crystal & space group & case & functional & remark & substitution energy E$_{sub}$ [eV] \\
\hline
ZnPbTi$_4$N$_2$ & P$\bar{6}$m2, no. 187 & In incorporated on the Ti sublattice (site 2 of 2), 1 in 16 & rVV10 & - & 3.88 \\
TaSi$_2$C$_3$ & Cm, no. 8 & Hf incorporated on the Ta sublattice (site 2 of 2), 1 in 6 & optB88-vdW & doubtful: it includes the strain energy of another functional's geometry & -0.81 \\
In3Ga2PSb4 & Imm2 & As substituting for Sb (site 1 of 4), 1 in 12 & WC & doubtful: it includes the strain energy of another functional's geometry & -0.23 \\
ZrIrCo$_4$ & F$\bar{4}$3m, no. 216 & Ni incorporated on the Co sublattice, 1 in 16 & OFR2 & doubtful: it includes the strain energy of another functional's geometry & -0.06 \\
Pt2PdZn4 & I4/mmm & Ag substituting for Zn, 1 in 16 & HSE06 & - & 0.92 \\
Li$_2$MgCl$_4$ & Cmmm, no. 65 & Zn incorporated on the Mg sublattice, 1 in 4 & PET-OMat-S+D3(BJ) (machine-learned potential) & - & 2.44 \\
YInSe$_2$ & R$\bar{3}$m, no. 166 & Sn incorporated on the Y sublattice, 1 in 7 & LDA & doubtful: it includes the strain energy of another functional's geometry & 3.79 \\
AuGa & Pnma, no. 62 & Pt incorporated on the Au sublattice, 1 in 16 & SOGGA11 & doubtful: it includes the strain energy of another functional's geometry & -0.96 \\
TiCo$_2$NiSi$_5$ & P3m1, no. 156 & Mn incorporated on the Ti sublattice, 1 in 4 & MS-PBEl & doubtful: it includes the strain energy of another functional's geometry & 0.98 \\
nickel (Ni) & - & vanadium substitutional, 1 in 27 & PBEsol & - & -1.02 \\
HfNb$_2$Mo$_3$ & P4/mmm, no. 123 & Sc incorporated on the Nb sublattice, 1 in 8 & PBEsol & - & 1.11 \\
La$_6$P$_5$S & C2/m, no. 12 & Hf incorporated on the La sublattice (site 2 of 2), 1 in 18 & HSE06 & doubtful & 1.75 \\
Sc2SbTe & P4/mmm & Se substituting for Te, 1 in 8 & vdW-DF3-opt2 & doubtful: it includes the strain energy of another functional's geometry & -0.97 \\
zinc(II) oxide (ZnO) & - & Mo incorporated on the Zn sublattice, 1 in 18 & r2SCAN & - & 3.27 \\
La$_2$Pd$_3$CuAl$_4$ & P$\bar{4}$m2, no. 115 & Ni incorporated on the Cu sublattice, 1 in 4 & PBEsol & - & -0.32 \\
Hf$_5$Ge$_3$ & P6$_3$/mcm, no. 193 & Al incorporated on the Ge sublattice, 1 in 12 & PBEsol & - & 1.04 \\
PtAgCu$_8$Al$_2$ & P1, no. 1 & In incorporated on the Ag sublattice, 1 in 4 & r2SCAN & - & -0.09 \\
orthorhombic calcium titanium oxide & - & Zr incorporated on the Ti sublattice, 1 in 8 & PBEsol & - & -0.33 \\
Nb$_3$CN$_2$ & P$\bar{6}$m2, no. 187 & P incorporated on the N sublattice (site 2 of 3), 1 in 16 & SevenNet-l3i5 (machine-learned potential) & - & 2.20 \\
ScPt$_9$Sn$_2$ & P4/mmm, no. 123 & In incorporated on the Sn sublattice, 1 in 4 & PET-OMat-S (machine-learned potential) & - & -0.07 \\
CsCl-type nickel monoaluminide & - & Hf incorporated on the Ni sublattice, 1 in 16 & PBEsol & - & 2.97 \\
SrMg$_6$Al$_2$ & P4/mmm, no. 123 & Y incorporated on the Sr sublattice, 1 in 4 & MACE-MPA-0 (machine-learned potential) & - & -0.14 \\
MnFeAs & P$\bar{6}$2m, no. 189 & Ge incorporated on the As sublattice (next to 6 Fe and 3 Mn), 1 in 9 & PET-OMat-S (machine-learned potential) & - & 0.12 \\
beta-Mn-type Mo$_3$Al$_2$C & - & Cd incorporated on the Mo sublattice, 1 in 12 & SCAN & doubtful: it includes the strain energy of another functional's geometry & 2.04 \\
MnFe3Si4 & R3 & Mo substituting for Fe, 1 in 12 & PBEsol & - & 1.08 \\
β-BaV$_2$P$_4$O$_{14}$ & - & F incorporated on the O sublattice (site 5 of 7), 1 in 28 & HSE06 & doubtful: it includes the strain energy of another functional's geometry & 1.39 \\
GeBi$_2$Te$_4$ & R$\bar{3}$m, no. 166 & Hf incorporated on the Bi sublattice, 1 in 8 & rVV10 & - & -0.71 \\
HfAuAg & P4/nmm, no. 129 & Ni incorporated on the Au sublattice, 1 in 8 & HSE06 & - & 0.65 \\
lithium niobite (LiNbO$_2$) & - & Au incorporated on the Li sublattice, 1 in 8 & MS0 & doubtful: it includes the strain energy of another functional's geometry & 7.54 \\
TlSe-type InGaTe$_2$ & I4/mcm, no. 140 & Co incorporated on the In sublattice, 1 in 8 & r2SCAN & doubtful: the cell's symmetry or starting geometry may have kept it from a lower structure & 3.09 \\
ilmenite-type zinc metasilicate & R$\bar{3}$, no. 148 & Ge incorporated on the Si sublattice, 1 in 8 & vdW-DF-C09 & doubtful: it includes the strain energy of another functional's geometry & 3.46 \\
kesterite-type CZGS & - & Cd incorporated on the Cu sublattice (site 1 of 2), 1 in 8 & r2SCAN & - & 0.89 \\